Calculated properties

compound; system; functional; remark; result
β-phase Si3N4 (0001) surface functionalized with NH2 at 6.0 groups/nm² and NH at 6.0 groups/nm²; etch step (*N)2(*NH)SiH + HF(g) → (*N)2SiHF···*NH2 (HF adding across the Si-N back bond (to *NH)), 1.50 nm² cell; r²SCAN+rVV10; "this method missed its lab check on barriers; a higher saddle may lie on the way"; "E(TS) − E(adsorbed reactants) 1.13 eV; energy of the transition state with respect to the infinitely separated reactants 0.36 eV; Ea (reverse) 0.38 eV"
α-cristobalite SiO2(101) slab terminated by 4.9 single Si–OH groups per nm² of surface; "etch step (*O)3GeF + HF(g) + H2O(g) → (*O)2GeF2 + *OH + H2O(g) (HF breaking the Ge-O back bond, with H2O as the proton's relay; Ge in place of the reacting Si atom), 1.63 nm² cell"; HSE06-D3(BJ)//r²SCAN+rVV10 with a CCSD(T) cluster correction; "r2SCAN+rVV10 missed its lab check on barriers; a barrierless path may exist; a higher saddle may lie on the way; a lower path may exist; the saddle covers only a later part of the step"; "E(TS) − E(adsorbed reactants) 1.06 eV; energy of the transition state with respect to the infinitely separated reactants -0.14 eV"
clean W(110); "reaction [C5H7O2]* + MoF6 → F* + [C5H7O2]MoF5* at a full inhibitor layer of acetylacetone (enol) (bound by Hacac → C5H7O2* + ½ H2; 2.7 per nm²), 1.48 nm² cell"; optB88-vdW//r²SCAN+rVV10; "not checked against measurements; from a constrained structure, not a true saddle; its electronic state is in doubt; the adsorbed precursor is ionized, so this holds only at about one per cell"; ETS − EIS, with the adsorbed state as initial state (IS) 1.21 eV
bare Pt(111); reaction MoCl5 → MoCl4* + Cl*, 1.07 nm² cell; rev-vdW-DF2//r²SCAN+rVV10; "r2SCAN+rVV10 missed its lab check on barriers; includes a change of the surface's moments; its electronic state is in doubt"; ETS − EIS, with the adsorbed state as initial state (IS) 0.16 eV
TiN(111), with a full layer of O in the places of the next N, and H on one O in three; reaction O-H* + AlMe3 → O-AlMe2* + CH4 (AlMe3 = trimethylaluminium), 0.93 nm² cell; r²SCAN+rVV10; this method missed its lab check on barriers; "ETS − EIS, with the adsorbed state as initial state (IS) 0.21 eV; energy of the transition state with respect to the separated reactants -1.49 eV"
4H-SiC(0001) with a single hydrogen atom chemisorbed on each first-layer Si atom; etch step (*C)3SiH + HF(g) + H2O(g) → (*C)3SiF + H2(g) + H2O(g) (HF replacing H, with H2O as the proton's relay), 0.98 nm² cell; rev-vdW-DF2//r²SCAN+rVV10; "r2SCAN+rVV10 missed its lab check on barriers; on the hexagonally stacked one of this polytype's two terraces"; "E(TS) − E(adsorbed reactants) 1.38 eV; energy of the transition state with respect to the infinitely separated reactants 0.77 eV; reverse barrier from the adsorbed products 2.28 eV"
Si(111) with every top Si atom bearing a single H; "etch step Cl(g) → Cl (on the site's own Si), with the surface's Si-Si (the named bond) parted (the first reaction of Cl• near the Si-Si back bond of (*Si)2SiCl2; once the site has reacted with 1 HCl), 1.15 nm² cell"; RPBE//r²SCAN+rVV10; "r2SCAN+rVV10 missed its lab check on barriers; a barrierless path may exist; a structure isn't fully relaxed; another bond may react more easily; its electronic state is in doubt; semilocal DFT tends to lower or remove radicals' barriers; the etchant has already bound at the start; the path was followed in a higher electronic state; the saddle may be that of another motion"; activation energy referenced to the starting configuration of the path 0.27 eV
a-Al2O3 with an OH site density of 7.2 sites/nm²; reaction SiMe3Cl → SiC3H9* + Cl* (SiMe3Cl = chlorotrimethylsilane), 1.11 nm² cell; rev-vdW-DF2//r²SCAN+rVV10; "r2SCAN+rVV10 missed its lab check on barriers; one patch of a glass that a learned potential made; the slab has a lower form"; "ETS − EIS, with the adsorbed state as initial state (IS) 0.78 eV; energy of the transition state with respect to the separated reactants 0.12 eV"
Ge(100)(2×1) with two Br atoms per dimer (one on each Ge); etch step (*Ge)2(*GeBr)GeBr + Br2(g) → (*Ge)2GeBr2 + *GeBr2 (Br2 breaking the Ge-Ge dimer bond), 1.28 nm² cell; HSE06-D3(BJ)//r²SCAN+rVV10 with a ωB97M-V cluster correction; "r2SCAN+rVV10 missed its lab check on barriers; a lower path may exist"; "E(TS) − E(adsorbed reactants) 0.75 eV; energy of the transition state with respect to the infinitely separated reactants 0.53 eV; Ea (reverse) 0.98 eV; Ea,overall (largest value of later-state energy minus earlier-state energy) 0.90 eV"
Cu2O(100) model of the Cu native oxide, with 5.6 bridging OH sites per nm²; reaction MoOF4 → MoOF3* + F*, 1.43 nm² cell; r²SCAN+rVV10; "this method missed its lab check on barriers; a lower path may exist; an electron probably moves on adsorption"; ETS − EIS, with the adsorbed state as initial state (IS) 0.96 eV
Si(001)-2x1:Cl; "reaction GeH4(g) + Cl* → H* + GeH3Cl(g) (exchange with a surface group; the two bonds swap partners) at a surface Ge atom next to Si, 2.36 nm² cell"; RPBE//r²SCAN+rVV10; not checked against measurements; "surface reaction barrier from the adsorbed reactant, E_act 1.97 eV; ETS − E(separated reactants) 2.05 eV; reverse barrier from the adsorbed products 1.19 eV; overall barrier height, largest energy difference between any state and a later, higher one, counting desorption 2.05 eV"
amorphous HfO2 with 6.7 OH per nm²; "reaction O-H* + Hf(MeCp)2Me2 → O-Hf(MeCp)Me2* + MeCpH (Hf(MeCp)2Me2 = dimethylbis(methylcyclopentadienyl)hafnium) at a full inhibitor layer of aniline (bound by aniline + OH* → C6H6N* + H2O; 4.2 per nm²), 1.19 nm² cell"; rev-vdW-DF2//r²SCAN+rVV10; "not checked against measurements; crowded by its periodic images; from a constrained structure, not a true saddle; one patch of a glass that a learned potential made"; ETS − EIS, with the adsorbed state as initial state (IS) 6.62 eV
clean Ru(0001); "reaction RuO4 → RuO3* + O* at a full inhibitor layer of ethanethiol (bound by EtSH → C2H5S* + ½ H2; 6.3 per nm²), less one molecule per cell,, 1.57 nm² cell"; optB88-vdW//r²SCAN+rVV10; "not checked against measurements; an unconfirmed saddle; its electronic state is in doubt; the inhibitors move aside, over an unknown barrier"; ETS − EIS, with the adsorbed state as initial state (IS) 0.36 eV
AlN(0001) with 0.75 ML NH2 and 0.25 ML NH3 on the surface Al atoms, after the reaction N-H* + MoO2Cl2 → N-MoO2Cl* + HCl; reaction MoO2Cl* + H2 → MoHOCl(OH)*, 1.00 nm² cell; HSE06-D3(BJ)//r²SCAN+rVV10; "not checked against measurements; the polar slab has an unscreened field; the precursor's own reaction is doubtful; the reference surface relaxed to a lower form"; "ETS − EIS, with the adsorbed state as initial state (IS) 1.62 eV; energy of the transition state with respect to the separated reactants 1.51 eV; E(adsorbed products) − E(separated reactants) 0.62 eV"
amorphous SiOC (9 at.% C, no H, modeled as Si42C10O64); reaction Si-C + NH3 → Si-NH2 + H-C of one molecule with one Si-C bond, at one 1.97 Å bond picked as typical, with the attacked Si bonded to 3 O and 1 C, and the leaving C to 4 Si at angles of 100°, 110° and 111° to the bond; r²SCAN on r²SCAN+rVV10 geometries; "barely checked against measurements; the glass is a bond-switching model; other bonds change too; probably about 0.2 eV too low, to judge by coupled cluster on molecules; includes the molecule's move from another atom, where it may react more easily"; ΔE‡ relative to the molecule's lowest minimum beside the bond 1.91 eV
β-ZrF4(100); ligand transfer F* + TiCl4 → Cl* + TiFCl3, which hands Cl to a top Zr atom (originally bonded to 6 F), 1.54 nm² cell; RPBE//r²SCAN+rVV10; "r2SCAN+rVV10 missed its lab check on barriers; a higher saddle may lie on the way; a lower path may exist; the saddle may be that of another motion"; "forward activation barrier starting from the adsorbed reactant 0.28 eV; ETS − E_separated reactants 1.04 eV; reverse barrier from the adsorbed products 0.03 eV; maximum energy climb along the path through desorption, from any state to a later one 1.04 eV"
clean Cu(111); reaction MoO2Cl2 → MoO2Cl* + Cl*, 0.88 nm² cell; rev-vdW-DF2//r²SCAN+rVV10; r2SCAN+rVV10 missed its lab check on barriers; "ETS − EIS, with the adsorbed state as initial state (IS) 0.12 eV; energy of the transition state with respect to the separated reactants -0.75 eV"
hydroxylated monoclinic ZrO2(-111), with 4.5 bridging OH per nm²; "reaction O-H* + (O)2Zr(C5H5)(NMe2)* → (O)3Zr(C5H5)* + HNMe2 (later ligand exchange; following O-H* + ZrCp(NMe2)3 → O-Zr(C5H5)(NMe2)2* + HNMe2 and then O-H* + O-Zr(C5H5)(NMe2)2* → (O)2Zr(C5H5)(NMe2)* + HNMe2; the grafted Zr is bonded to three O of the surface), 1.33 nm² cell"; HSE06-D3(BJ)//r²SCAN+rVV10; r2SCAN+rVV10 missed its lab check on barriers; "activation energy 1.12 eV; reverse barrier from the adsorbed products 0.74 eV; overall barrier height, largest energy difference between any state and a later, higher one, counting desorption 1.45 eV"
bare SrO-terminated tetragonal SrTiO3(001); "etch step *Sr + *OH + HBr(g) → *Sr-Br + H2O(g) (HBr turning OH into H2O, with its Br going to Sr; once the site has reacted with 1 HBr), 1.21 nm² cell"; rev-vdW-DF2//r²SCAN+rVV10; "not checked against measurements; a barrierless path may exist; a higher saddle may lie on the way; no saddle was found"; activation energy referenced to the starting configuration of the path 1.01 eV
amorphous WO3 with 4.1 OH/nm² (model of the native oxide on W); reaction Hf(MeCp)2Me(OMe) → Hf(MeCp)2(OMe)* + Me* (Hf(MeCp)2Me(OMe) = methoxo(methyl)bis(methylcyclopentadienyl)hafnium), 1.46 nm² cell; rev-vdW-DF2//r²SCAN+rVV10; "r2SCAN+rVV10 missed its lab check on barriers; a lower path may exist; one patch of a glass that a learned potential made"; "ETS − EIS, with the adsorbed state as initial state (IS) 1.28 eV; energy of the transition state with respect to the separated reactants 0.11 eV"
amorphous InGaZnO4 surface bearing 6.9 OH groups per nm²; "reaction O-H* + O-AlMeCl* → (O)2AlCl* + CH4 (later ligand exchange; following O-H* + AlMe2Cl → O-AlMeCl* + CH4; the grafted Al is bonded to one O and one OH of the surface), 1.16 nm² cell"; r²SCAN+rVV10; "this method missed its lab check on barriers; one patch of a glass that a learned potential made"; "activation energy 1.30 eV; reverse barrier from the adsorbed products 0.92 eV"